DFT results

NbWS3Se (space group P3m1), -1% uniaxial strain along [11-20]
functional: GFN1-xTB (tight binding)
volume per atom: 16.9 Å^3/atom

ScPS₂Te₂ (space group C2)
functional: PET-OMAD-S+D3(BJ) (machine-learned potential)
shear modulus (VRH average): 18.50 GPa
isotropic Young's modulus in the Voigt–Reuss–Hill (VRH) scheme: 45.39 GPa